Y2MnRh5B2 [P4/mbm], (110) facet; r2SCAN; work function 3.73 eV
VMn5RhIr5Pd [I4mm], (001) facet, slab: large; r2SCAN; adsorption energy of N by r2SCAN -1.08 eV; adsorption energy of O by r2SCAN 0.46 eV; adsorption energy of N less that of O by r2SCAN -1.54 eV
AgCr2Se4 [R-3m], (01-12) facet; r2SCAN; surface energy 0.41 J/m²
Ba2Al9 [Cmcm]; revTPSS; formation energy -0.18 eV per atom